{"formula": "Cu4Si2Sr", "sg": "I4/mcm, no. 140", "xc": "r²SCAN", "avg. Im ε_inter for λ from 800 to 2500 nm": 17}